MgNi2P4 (space group Fddd)
functional: PBEsol+DMFT at 600 K with a fixed double counting, paramagnetic
calculated paramagnetic-phase band gap from dynamical mean-field theory: 0.0 eV
DMFT mass enhancement: 1.21
Sommerfeld constant per formula unit calculated within DMFT: 9.7 mJ/(mol K²)
largest instantaneous local magnetic moment along one axis from DMFT: 0.97 μB
largest PM-state long-lived site magnetic moment along one axis calculated with DMFT: 0.09 μB

V4AlC3 MAX phase (space group P63/mmc, #194)
functional: PBEsol+DMFT at 600 K with a fixed double counting, paramagnetic
calculated paramagnetic-phase band gap from dynamical mean-field theory: 0.0 eV
DMFT mass enhancement: 1.21
Sommerfeld constant per formula unit calculated within DMFT: 8.2 mJ/(mol K²)
equal-time local moment from DMFT: 1.774 μB
DMFT persistent local moment: 0.11 μB

yttrium nickel silicide (Y3Ni2Si2) (space group Immm, #71)
functional: r²SCAN+DMFT at 600 K with a fixed double counting, paramagnetic
calculated paramagnetic-phase band gap from dynamical mean-field theory: 0.0 eV
DMFT mass enhancement: 1.07
Sommerfeld constant per formula unit calculated within DMFT: 11.1 mJ/(mol K²)
largest instantaneous local magnetic moment along one axis from DMFT: 0.97 μB
largest PM-state long-lived site magnetic moment along one axis calculated with DMFT: 0.05 μB

nickel cadmium germanide (Ni3CdGe2) (space group P6/mmm, #191)
functional: PBEsol+DMFT at 600 K with a fixed double counting, paramagnetic
calculated paramagnetic-phase band gap from dynamical mean-field theory: 0.0 eV
DMFT mass enhancement: 1.23
Sommerfeld constant per formula unit calculated within DMFT: 9.1 mJ/(mol K²)
largest instantaneous local magnetic moment along one axis from DMFT: 0.95 μB
largest PM-state long-lived site magnetic moment along one axis calculated with DMFT: 0.05 μB

Mn3C2 (space group R-3c)
functional: PBEsol+DMFT at 600 K with a fixed double counting, paramagnetic
calculated paramagnetic-phase band gap from dynamical mean-field theory: 0.0 eV
DMFT mass enhancement: 3.02
Sommerfeld constant per formula unit calculated within DMFT: 62.2 mJ/(mol K²)
largest instantaneous local magnetic moment along one axis from DMFT: 2.34 μB
largest PM-state long-lived site magnetic moment along one axis calculated with DMFT: 1.38 μB

intermetallic Hf6Co8Be15 (space group Fm-3m, #225)
functional: PBEsol+DMFT at 600 K with a fixed double counting, paramagnetic
calculated paramagnetic-phase band gap from dynamical mean-field theory: 0.0 eV
DMFT mass enhancement: 1.19
Sommerfeld constant per formula unit calculated within DMFT: 54.9 mJ/(mol K²)
equal-time local moment from DMFT: 1.364 μB
DMFT persistent local moment: 0.17 μB

nickel vanadium oxide (Ni2V4O9) (space group Cc, #9), j: 0.2, double counting: following, bands: r2scan, kelvin: 600
functional: r²SCAN+DMFT at 600 K with J = 0.2 eV, paramagnetic
calculated paramagnetic-phase band gap from dynamical mean-field theory: 0.0 eV
largest PM-state long-lived site magnetic moment along one axis calculated with DMFT: 1.75 μB
largest instantaneous local magnetic moment along one axis from DMFT: 1.95 μB

Sc5Co (space group C2/m)
functional: r²SCAN+DMFT at 600 K with a fixed double counting, paramagnetic
calculated paramagnetic-phase band gap from dynamical mean-field theory: 0.0 eV
DMFT mass enhancement: 1.05
Sommerfeld constant per formula unit calculated within DMFT: 18.5 mJ/(mol K²)
equal-time local moment from DMFT: 1.401 μB
DMFT persistent local moment: 0.20 μB

hafnium tantalum nitride (HfTa3N6) (space group P21/m, #11), double counting: following, bands: pbesol, kelvin: 600
functional: PBEsol+DMFT at 600 K, paramagnetic
calculated paramagnetic-phase band gap from dynamical mean-field theory: 0.0 eV
DMFT mass enhancement: 1.03
Sommerfeld constant per formula unit calculated within DMFT: 3.2 mJ/(mol K²)
DMFT persistent local moment: 0.04 μB
equal-time local moment from DMFT: 1.465 μB

niobium vanadium phosphide (NbVP) (space group Pnma, #62)
functional: r²SCAN+DMFT at 600 K with a fixed double counting, paramagnetic
calculated paramagnetic-phase band gap from dynamical mean-field theory: 0.0 eV
DMFT mass enhancement: 1.16
Sommerfeld constant per formula unit calculated within DMFT: 5.2 mJ/(mol K²)
largest instantaneous local magnetic moment along one axis from DMFT: 1.76 μB
largest PM-state long-lived site magnetic moment along one axis calculated with DMFT: 0.13 μB

Mn6FeZnN2 (space group P4/mmm), double counting: fixed, kelvin: 600
functional: r²SCAN+DMFT at 600 K with a fixed double counting, paramagnetic
calculated paramagnetic-phase band gap from dynamical mean-field theory: 0.0 eV
largest PM-state long-lived site magnetic moment along one axis calculated with DMFT: 2.77 μB
largest instantaneous local magnetic moment along one axis from DMFT: 3.16 μB

intermetallic ScCoAl (space group Amm2, #38)
functional: PBEsol+DMFT at 600 K with a fixed double counting, paramagnetic
calculated paramagnetic-phase band gap from dynamical mean-field theory: 0.0 eV
DMFT mass enhancement: 1.42
Sommerfeld constant per formula unit calculated within DMFT: 11.6 mJ/(mol K²)
largest instantaneous local magnetic moment along one axis from DMFT: 1.52 μB
largest PM-state long-lived site magnetic moment along one axis calculated with DMFT: 0.50 μB

zirconium manganese germanide (ZrMn6Ge6) (space group P6/mmm, #191), j: 0.91, double counting: fixed, bands: r2scan, kelvin: 600
functional: r²SCAN+DMFT at 600 K with J = 0.91 eV and a fixed double counting, paramagnetic
calculated paramagnetic-phase band gap from dynamical mean-field theory: 0.0 eV
largest PM-state long-lived site magnetic moment along one axis calculated with DMFT: 2.17 μB
largest instantaneous local magnetic moment along one axis from DMFT: 2.80 μB

intermetallic WMo (space group Fd-3m, #227)
functional: PBEsol+DMFT at 600 K with a fixed double counting, paramagnetic
calculated paramagnetic-phase band gap from dynamical mean-field theory: 0.0 eV
DMFT mass enhancement: 1.05
Sommerfeld constant per formula unit calculated within DMFT: 2.8 mJ/(mol K²)
equal-time local moment from DMFT: 1.729 μB
DMFT persistent local moment: 0.05 μB

intermetallic MnFe2Co3 (space group P4/mmm, #123)
functional: PBEsol+DMFT at 600 K with a fixed double counting, paramagnetic
calculated paramagnetic-phase band gap from dynamical mean-field theory: 0.0 eV
largest instantaneous local magnetic moment along one axis from DMFT: 3.58 μB
largest PM-state long-lived site magnetic moment along one axis calculated with DMFT: 3.38 μB

intermetallic BaNi2Cu3 (space group P6/mmm, #191), double counting: fixed, bands: pbesol, kelvin: 600
functional: PBEsol+DMFT at 600 K with a fixed double counting, paramagnetic
calculated paramagnetic-phase band gap from dynamical mean-field theory: 0.0 eV
DMFT mass enhancement: 1.27
Sommerfeld constant per formula unit calculated within DMFT: 7.1 mJ/(mol K²)
largest PM-state long-lived site magnetic moment along one axis calculated with DMFT: 0.10 μB
largest instantaneous local magnetic moment along one axis from DMFT: 0.91 μB